First-principles data

hybrid DFT (HSE06) predicts that BiOS in I4/mmm has a calculated band gap Eg of 1.08 eV.

hybrid DFT (HSE06) gives BeSi4O9 in C2 a calculated band gap Eg of 7.63 eV.

hybrid DFT (HSE06) gives AgSbSiO₅ in Pnna a calculated band gap Eg of 3.61 eV.

DFT (r2SCAN) predicts that tantalum zinc nitride (Ta₃Zn₂N₂) in P6₃/mmc has a calculated band gap Eg of 0.00 eV.